Computed values

We ran r2SCAN+D3(BJ) on Ca₃AlGa₂Si₂NbO₁₄ (space group C2) (remark: doubtful: it includes the strain energy of another functional's geometry) and found that its mixing enthalpy with respect to P321 Ca₃Al₃Si₂NbO₁₄ and P321 Ca₃Ga₃Si₂NbO₁₄ is 0.359 meV/atom.